Formula; Case; Method; Remark; Result
rutile-based superlattice of TiO2 and ZrO2 layered parallel to the (100) plane; 1 and 3 cation planes in turn, stress-free, space group P2, the ideal rutile cell's axes, single domain at 0 K and fixed strain; PBEsol; "the same calculation in r2SCAN+rVV10 missed its lab check; the cell is polar, so this may be a frozen ferroelectric's response; undoped rutile TiO2 comes out much too soft"; "cross-plane relative permittivity εr between applied fields of ±1 MV/cm 39.4; induced polarization P_ind (1 MV/cm, E ⊥ layers) 3.40 μC cm⁻²; stored energy density ∫E dP from 0 to 1 MV/cm normal to the layers 1.69 J/cm³"
perovskite-type CaTiO3; (001) film at -2% biaxial strain, space group Pm, pseudocubic axes a ≤ b, single domain at 0 K and fixed strain; PBEsol; "the same calculation in r2SCAN+rVV10 missed its lab check; the cell is polar, so this may be a frozen ferroelectric's response; r2SCAN+rVV10 overestimates undoped CaTiO3's permittivity"; "effective out-of-plane k value over ±1 MV/cm 68.1; out-of-plane induced polarization at 1 MV/cm (stiffer sense) 4.38 μC cm⁻²; electrostatic energy density stored at 1 MV/cm in the dielectrically stiffer direction along the film normal 2.09 J/cm³"
perovskite (SrTiO3)_8 containing 7 substitutional Ba at Sr positions; single stress-free SQS, space group R3m, pseudocubic axes a ≤ b ≤ c, single-domain response at 0 K and constant strain; PBEsol; "the same calculation in r2SCAN+rVV10 missed its lab check; seems to include a switch that may be irreversible; the cell is polar, so this may be a frozen ferroelectric's response; omits the quantum motion that keeps real SrTiO3 non-polar"; "large-signal permittivity along c over ±1 MV/cm 284; P_ind (1 MV/cm, c axis, stiffer polarity) 4.70 μC cm⁻²; charged energy density at 1 MV/cm along c, in the less polarisable sense 2.21 J/cm³; dielectric polarization induced by a c-axis bias of 1 MV/cm of the softer polarity 45.47 μC cm⁻²; Wst at 1 MV/cm (field along the softer of ±c) 4.78 J/cm³"
perovskite (SrTiO3)_8 containing 6 substitutional Hf at Ti positions; single stress-free SQS, space group P21, pseudocubic axes a ≤ b ≤ c, single-domain response at 0 K and constant strain; r2SCAN+rVV10 with PBEsol's Born charges and ε∞; "not checked against measurements; the cell is polar, so this may be a frozen ferroelectric's response; omits the quantum motion that keeps real SrTiO3 non-polar"; "dielectric constant along a between fields of ±1 MV/cm 42.2; dielectric polarisation induced along a by a 1 MV cm⁻¹ field 3.65 μC cm⁻²; Wst (1 MV/cm, E ∥ a) 1.82 J/cm³"
rutile-based superlattice of TiO2 and ZrO2 layered parallel to the (101) plane; 1 and 1 cation planes in turn, stress-free, space group Pc, the ideal rutile cell's axes, single domain at 0 K and fixed strain; PBEsol; "the same calculation in r2SCAN+rVV10 missed its lab check; the cell is polar, so this may be a frozen ferroelectric's response; undoped rutile TiO2 comes out much too soft"; "cross-plane relative permittivity εr between applied fields of ±1 MV/cm 66.0; polarization induced by 1 MV/cm (normal to the layers, in the stiffer sense) 5.65 μC/cm²; energy density stored at 1 MV/cm (normal to the layers, in the stiffer sense) 2.80 J/cm³; polarization induced by 1 MV/cm (normal to the layers, in the softer sense) 5.86 μC/cm²; energy density stored at 1 MV/cm (normal to the layers, in the softer sense) 2.89 J/cm³"
perovskite-type CaHfO3; film with +2% equibiaxial strain in the (001) plane, P21/m symmetry, axes apc ≤ bpc, monodomain, cell fully clamped, 0 K; r2SCAN+rVV10 with PBEsol's Born charges and ε∞; not checked against measurements; "effective out-of-plane k value over ±1 MV/cm 21.8; field-induced polarization perpendicular to the film at 1 MV/cm 1.84 μC cm⁻²; out-of-plane energy storage density at 1 MV/cm 0.92 J/cm³"
Ruddlesden-Popper Sr2TiO4 with 2 Al for Ti and 1 O vacancy in 4 formula units; lowest arrangement found, stress-free, space group Cmmm, the ideal Ruddlesden-Popper cell's axes a ≤ b, single domain at 0 K and fixed strain; PBEsol; the same calculation in r2SCAN+rVV10 missed its lab check; "dielectric constant along b between fields of ±1 MV/cm 46.4; induced polarisation along the b axis at 1 MV/cm 4.02 μC cm⁻²; dielectric energy density at an applied field of 1 MV/cm in the b direction 1.95 J/cm³"
rutile TiO2 with 1 Zn for Ti and 2 Sb for Ti in 8 formula units; lowest arrangement found, stress-free, space group Imm2, the ideal rutile cell's axes a ≤ b, single domain at 0 K and fixed strain; r2SCAN+rVV10 with PBEsol's Born charges and ε∞; "this method missed its lab check; the cell is polar, so this may be a frozen ferroelectric's response; undoped rutile TiO2 comes out much too soft"; "dielectric constant along b between fields of ±1 MV/cm 96.2; induced polarisation along the b axis at 1 MV/cm 8.43 μC cm⁻²; dielectric energy density at an applied field of 1 MV/cm in the b direction 3.63 J/cm³"
perovskite-type SrTiO3/LaAlO3 superlattice with (110) interfaces; 1 and 1 cation planes in turn, stress-free, space group Pmma, pseudocubic axes a ≤ b, single domain at 0 K and fixed strain; PBEsol; "the same calculation in r2SCAN+rVV10 missed its lab check; its symmetry isn't settled; omits the quantum motion that keeps real SrTiO3 non-polar"; "cross-plane relative permittivity εr between applied fields of ±1 MV/cm 55.6; induced polarization P_ind (1 MV/cm, E ⊥ layers) 4.84 μC cm⁻²; stored energy density ∫E dP from 0 to 1 MV/cm normal to the layers 2.42 J/cm³"
rock-salt MgO with 2 Be for Mg in 16 formula units; lowest arrangement found, stress-free, space group Cc, pseudocubic axes a ≤ b ≤ c, single domain at 0 K and fixed strain; r2SCAN+rVV10 with PBEsol's Born charges and ε∞; "not checked against measurements; r2SCAN+rVV10 misses the rise in permittivity seen in real (Be,Mg)O films"; "dielectric constant along b between fields of ±1 MV/cm 9.73; induced polarisation along the b axis at 1 MV/cm 0.77 μC cm⁻²; dielectric energy density at an applied field of 1 MV/cm in the b direction 0.39 J/cm³"
perovskite CaTiO3 with 1 substitutional Ga_Ti and 1 interstitial H in 8 formula units; minimum-energy configuration among those sampled, fully optimized, P1 symmetry, a ≤ b ≤ c in pseudocubic notation, monodomain, clamped-cell response at 0 K; r2SCAN+rVV10 with PBEsol's Born charges and ε∞; "this method missed its lab check; the cell is polar, so this may be a frozen ferroelectric's response; r2SCAN+rVV10 overestimates undoped CaTiO3's permittivity"; "large-signal permittivity along c over ±1 MV/cm 151; P_ind (1 MV/cm, c axis, stiffer polarity) 9.80 μC cm⁻²; charged energy density at 1 MV/cm along c, in the less polarisable sense 4.01 J/cm³; dielectric polarization induced by a c-axis bias of 1 MV/cm of the softer polarity 16.80 μC cm⁻²; Wst at 1 MV/cm (field along the softer of ±c) 6.68 J/cm³"
anatase TiO2 with 2 In for Ti and 2 Cl for O in 8 formula units; lowest arrangement found, stress-free, space group Cm, the ideal anatase cell's axes a ≤ b, single domain at 0 K and fixed strain; r2SCAN+rVV10 with PBEsol's Born charges and ε∞; "this method missed its lab check; the anatase cell is probably only metastable"; "dielectric constant along a between fields of ±1 MV/cm 19.9; dielectric polarisation induced along a by a 1 MV cm⁻¹ field 1.67 μC cm⁻²; Wst (1 MV/cm, E ∥ a) 0.84 J/cm³"
perovskite (BaZrO3)_8 containing 1 substitutional Ca at Ba positions; stress-free, space group Pm, pseudocubic axes a ≤ b ≤ c, single domain at 0 K and fixed strain; r2SCAN+rVV10 with PBEsol's Born charges and ε∞; "not checked against measurements; the cell is polar, so this may be a frozen ferroelectric's response"; "dielectric constant along a between fields of ±1 MV/cm 47.0; dielectric polarisation induced along a by a 1 MV cm⁻¹ field 4.07 μC cm⁻²; Wst (1 MV/cm, E ∥ a) 2.04 J/cm³"
perovskite CaTiO3 with 1 Hf for Ti in 8 formula units; stress-free, space group P1, pseudocubic axes a ≤ b ≤ c, single domain at 0 K and fixed strain; PBEsol; "the same calculation in r2SCAN+rVV10 missed its lab check; functionals disagree on how polar it is; the cell is polar, so this may be a frozen ferroelectric's response; r2SCAN+rVV10 overestimates undoped CaTiO3's permittivity"; "dielectric constant along a between fields of ±1 MV/cm 174; induced polarization P_ind (1 MV/cm, E ∥ a, stiffer sense) 14.88 μC cm⁻²; a-axis stored energy density U at 1 MV/cm for the stiffer polarity 5.68 J/cm³; induced dipole moment per unit volume along a at 1 MV/cm (softer bias polarity) 15.84 μC cm⁻²; ESD at 1 MV/cm along a (softer bias polarity) 5.64 J/cm³"
indium- and antimony-doped TiO2 anatase (1 In and 1 Sb in place of titanium in 8 formula units); lowest-energy configuration in the search, zero-stress geometry, symmetry P1, a ≤ b along the parent anatase axes, single-domain crystal at constant strain, 0 K; PBEsol; "the same calculation in r2SCAN+rVV10 missed its lab check; the cell is polar, so this may be a frozen ferroelectric's response"; "dielectric constant along b between fields of ±1 MV/cm 67.2; ΔPb at 1 MV/cm (stiffer polarity) 4.92 μC cm⁻²; b-axis energy storage density (ESD) at 1 MV/cm in the stiffer sense 2.18 J/cm³; ΔPb from 0 to 1 MV/cm (E ∥ b, softer sense) 6.79 μC cm⁻²; volumetric capacitive energy density at 1 MV cm⁻¹ along b, for the field sign giving the larger induced polarization 2.90 J/cm³"
perovskite (SrTiO3)_4 containing 1 substitutional Hf at Ti positions; +2% biaxially strained (110) layer, P1 symmetry, pseudocubic setting with a ≤ b, single domain, fixed cell at 0 K; PBEsol; "the same calculation in r2SCAN+rVV10 missed its lab check; for one orientation of the dopants; seems to include a switch that may be irreversible; the cell is polar, so this may be a frozen ferroelectric's response; omits the quantum motion that keeps real SrTiO3 non-polar"; "effective out-of-plane k value over ±1 MV/cm 147; out-of-plane induced polarization at 1 MV/cm (stiffer sense) 6.72 μC cm⁻²; electrostatic energy density stored at 1 MV/cm in the dielectrically stiffer direction along the film normal 3.39 J/cm³"